Relaxed structures from a DFT study of Sb substituting for Si at the coincidence interface of Si-terminated CoSi2(111) with N-terminated wurtzite AlN(000-1)

They can include metastable forms and reference structures, such as a clean host or a free molecule. Learned potentials proposed many of the starting structures, and made any amorphous part.

A slab (Al52Co36N52SbSi71, net moment 8 μB), relaxed in r2SCAN with the first 53 atoms held:
212
Lattice="11.2757 0 0 -5.6379 9.765 0 0 0 33.66" pbc="T T F"
N 0.176 6.709 13.651
N 9.715 0.719 13.846
N 4.488 2.232 13.799
N 7.559 2.936 13.782
N -0.649 3.712 13.794
N 2.351 4.533 13.793
N 5.415 5.24 13.789
N -2.798 5.924 13.778
N 3.19 7.514 13.79
N 6.253 8.213 13.85
N -2.012 8.928 13.806
N 0.988 9.7 13.783
N 1.488 1.466 13.862
Al 6.229 1.706 14.346
Al 3.259 0.918 14.441
Al 9.303 2.517 14.44
Al 4.09 4 14.354
Al 7.144 4.7 14.353
Al -1.04 5.482 14.376
Al 1.856 6.281 14.371
Al 4.889 6.96 14.434
Al -0.272 8.388 14.364
Al 1.117 3.248 14.46
Al -3.301 7.631 14.463
Al 2.716 9.279 14.459
Al 0.179 0.21 14.569
Si 2.111 7.807 16.637
Si -1.71 7.852 16.642
Si 2.057 1.276 16.737
Si 9.616 1.294 16.721
Si 0.177 4.501 16.654
Si 5.817 7.832 16.716
Si 5.848 1.311 16.752
Si 3.943 4.515 16.758
Si 7.682 4.557 16.756
Co 0.189 6.721 16.759
Co 0.189 0.208 17.189
Co 3.943 0.233 17.203
Co 7.775 0.165 17.151
Co -1.701 3.445 17.211
Co 1.996 3.418 17.222
Co 3.966 6.725 17.178
Co -3.564 6.808 17.154
Co 5.824 3.458 17.36
Si -1.681 5.663 17.95
Si 2.048 5.628 17.963
Si 0.211 8.884 17.974
Si 7.712 2.344 18.084
Si 0.158 2.354 18.128
Si 3.924 2.384 18.12
Si 5.842 5.656 18.052
Si -3.567 8.929 18.094
Si 3.972 8.88 18.094
N 3.216 0.968 6.536
N 9.28 2.467 6.501
N 4.081 3.968 6.55
N -1.122 5.465 6.547
N 4.951 6.968 6.5
N -0.26 8.471 6.539
N 0.175 0.207 6.617
N 6.244 1.714 6.627
N 1.04 3.209 6.616
N 7.111 4.72 6.625
N 1.91 6.225 6.621
N -3.29 7.731 6.614
N 2.782 9.23 6.613
Al 9.705 0.783 6.947
Al 4.462 2.233 6.927
Al -0.749 3.721 6.897
Al 5.327 5.244 6.912
Al 0.121 6.737 6.909
Al 3.281 7.458 6.939
Al 6.202 8.173 6.949
Al -1.95 9.019 6.909
Al 1.001 9.681 6.95
Al 1.532 1.44 6.964
Al 7.609 2.947 6.953
Al 2.391 4.451 6.957
Al -2.806 5.96 6.95
N 9.731 0.691 8.894
N 1.466 1.464 8.904
N 4.523 2.202 8.908
N 7.544 2.968 8.904
N -0.668 3.696 8.882
N 2.34 4.465 8.897
N 5.394 5.22 8.901
N -2.875 5.972 8.891
N 0.197 6.716 8.888
N 3.206 7.483 8.887
N 6.259 8.24 8.896
N -2.011 8.961 8.888
N 1.062 9.745 8.892
Al -1.113 5.453 9.343
Al -0.262 8.475 9.348
Al 0.181 0.21 9.448
Al 3.212 0.951 9.394
Al 6.247 1.719 9.431
Al 9.299 2.458 9.382
Al 1.045 3.213 9.432
Al 4.093 3.964 9.385
Al 7.111 4.718 9.427
Al 1.918 6.223 9.404
Al 4.954 6.976 9.384
Al -3.296 7.723 9.428
Al 2.784 9.229 9.428
N 3.204 0.952 11.349
N 9.299 2.456 11.333
N 4.084 3.975 11.339
N -1.12 5.448 11.282
N 1.931 6.23 11.313
N 4.948 6.987 11.337
N -0.27 8.48 11.29
N 2.778 9.241 11.349
N 0.181 0.21 11.376
N 6.243 1.71 11.357
N 1.065 3.21 11.358
N 7.126 4.71 11.352
N -3.302 7.707 11.354
Al 0.175 6.718 11.764
Al 9.723 0.715 11.907
Al 1.482 1.459 11.916
Al 4.498 2.216 11.862
Al 7.564 2.951 11.859
Al -0.674 3.714 11.854
Al 2.351 4.488 11.864
Al 5.39 5.232 11.856
Al -2.831 5.955 11.854
Al 3.211 7.489 11.862
Al 6.249 8.222 11.91
Al -1.998 8.958 11.861
Al 1.026 9.71 11.857
Si -3.569 6.731 19.541
Si 0.19 6.721 19.489
Si 3.953 6.717 19.547
Si 0.188 0.206 19.578
Si 3.948 0.217 19.568
Si 7.714 0.202 19.55
Si -1.699 3.461 19.565
Si 2.056 3.46 19.579
Si 5.826 3.465 19.632
Co -1.667 5.651 20.233
Co 2.047 5.651 20.243
Co 0.193 8.865 20.244
Co 7.711 2.365 20.34
Co 5.833 5.648 20.323
Co -3.567 8.893 20.337
Co 3.948 8.885 20.334
Co 0.18 2.373 20.359
Co 3.938 2.377 20.362
Si 2.071 1.296 21.119
Si 5.828 1.271 21.095
Si 9.576 1.29 21.116
Si 0.187 4.567 21.098
Si 3.934 4.569 21.087
Si 7.728 4.56 21.081
Si -1.674 7.798 21.097
Si 2.058 7.796 21.101
Si 5.83 7.798 21.105
Si 7.688 2.393 22.64
Si 0.195 2.459 22.622
Si -1.677 5.642 22.583
Si 2.067 5.641 22.589
Si 5.835 5.608 22.628
Si 3.89 8.849 22.606
Si -3.494 8.853 22.607
Si 0.198 8.881 22.591
Si 3.981 2.395 22.655
Co 2.144 1.336 23.407
Co 5.835 1.275 23.396
Co 9.52 1.332 23.405
Co 0.195 4.577 23.405
Co 3.941 4.564 23.389
Co 7.729 4.559 23.383
Co 5.837 7.724 23.395
Co -1.663 7.795 23.404
Co 2.057 7.795 23.408
Sb 0.195 0.207 24.24
Si 3.972 0.198 24.2
Si 7.694 0.197 24.203
Si -1.684 3.486 24.195
Si 2.075 3.491 24.198
Si 5.835 3.468 24.166
Si -3.543 6.71 24.196
Si 0.196 6.723 24.221
Si 3.938 6.713 24.196
Si 5.836 1.289 25.706
Si 0.197 4.562 25.713
Si 3.951 4.554 25.701
Si 7.72 4.554 25.697
Si -1.672 7.8 25.712
Si 2.068 7.801 25.715
Si 2.14 1.331 25.812
Si 9.53 1.331 25.812
Si 5.837 7.731 25.806
Co 3.97 0.202 26.495
Co 7.702 0.202 26.498
Co -1.681 3.481 26.489
Co 2.077 3.482 26.492
Co 5.836 3.467 26.455
Co -3.546 6.713 26.492
Co 0.198 6.721 26.518
Co 3.944 6.714 26.491
Co 0.199 0.21 26.647
Si 0.198 2.408 27.189
Si 3.98 2.394 27.152
Si 7.693 2.395 27.154
Si -1.675 5.638 27.171
Si 2.072 5.64 27.172
Si 5.838 5.609 27.153
Si -3.537 8.875 27.193
Si 0.198 8.882 27.175
Si 3.935 8.876 27.194
